Task: estimate the r2SCAN result for orthorhombic K6Na3Al3H4F14 (Immm).
Answer: volume 13.2 Å³ per atom

Task: estimate the r2SCANh result for monoclinic BiMg16Sb7N24 (Pm).
Answer: volume 13.5 Å³ per atom

Task: estimate the r2SCAN result for trigonal Ag2AuSc3O6 (P-3m1).
Answer: volume 13.8 Å³ per atom

Task: estimate the r2SCAN result for trigonal RbAc5P4Te2 (P-3m1).
Answer: volume 35.0 Å³ per atom

Task: estimate the r2SCAN result for monoclinic RbTi5O8 (C2/m).
Answer: volume 11.9 Å³ per atom

Q: What does r2SCAN give for D03 Fe3Co (Fm-3m)?
A: The volume is 11.4 Å³ per atom.

Q: What does r2SCAN give for trigonal Li6Zn3N4 (P3m1)?
A: The volume is 9.8 Å³ per atom.

Task: estimate the r2SCAN result for orthorhombic La12MgSi5 (Immm).
Answer: volume 31.2 Å³ per atom

Q: What does r2SCAN+rVV10 give for Sc4Zr9S24 (P-3m1)?
A: The volume is 22.6 Å³ per atom.

Q: What does r2SCAN+rVV10 give for orthorhombic TlAgCdTe2 (Pnma)?
A: The volume is 29.8 Å³ per atom.

Q: What does r2SCAN give for RbBaScMoO6 (F-43m)?
A: The volume is 13.5 Å³ per atom.

Task: estimate the HSE06 result for orthorhombic Ga2AlN3 (Imm2).
Answer: volume 11.0 Å³ per atom

Q: What does r2SCAN give for orthorhombic KAlTaO3F3 (I212121)?
A: The volume is 14.4 Å³ per atom.

Task: estimate the r2SCAN result for Y5TaN6 (C2/c).
Answer: volume 13.6 Å³ per atom

Q: What does r2SCAN give for tetragonal Hf2GeO6 (I41/a)?
A: The volume is 10.7 Å³ per atom.

Q: What does r2SCAN give for tetragonal CaCu2O4 (I41/a)?
A: The volume is 10.9 Å³ per atom.